DFT results

- Cu6Se3S(112) slab (Cmm2, orthorhombic): r²SCAN surface energy 0.44 J/m2